GaInRh2Zr2 in Amm2 | DFT-LDA (remark: doubtful: it includes the strain energy of another functional's geometry) | ΔH_mix relative to ZrRhGa (P-6m2) and ZrRhIn (P-6m2) 23.14 meV atom⁻¹